Cu5Si in Amm2 was studied in PET-MAD-S 1.6 (machine-learned potential), where its volume equals 11.6 Å³ per atom. cementite-type Cr<sub>3</sub>C was studied in r2SCAN meta-GGA, where its elastic Debye temperature equals 723.8 K.